Q: What does RPBE ΔSCF on r²SCAN+rVV10 geometries give for a surface Co atom (bonded to 9 Co, and to 2 C of the adsorbate; 0.2 Å above the adsorbate-free surface's top heavy atom) beside reacted EtI (split into C2H5 (on Co) and I (on Co)) on clean Co(0001) (adsorbate coverage of 1.19 per nm²) (remark: its lab check passed, but had no case like this; its calibration, in a metal, may not carry over; other products may be lower; about the mean of a spin-split line)?
A: The Co 2p3/2 core-electron binding energy (CEBE) from EF on a scale anchored to one measured line is 778.18 eV.

Task: estimate the PBEsol ΔSCF on r²SCAN+rVV10 geometries result for a surface Co atom (bonded to 7 Si, and to C of the adsorbate; 0.5 Å below the adsorbate-free surface's top heavy atom) beside intact adsorbed CH2 on Si-terminated bare CoSi2(111) surface (outermost trilayer Si-Co-Si) (adsorbate coverage of 0.91 per nm²) (remark: its lab check passed, but had no case like this; its calibration, in a metal, may not carry over).
Answer: Co 2p3/2 core-electron binding energy (CEBE) from EF on a scale anchored to one measured line 778.43 eV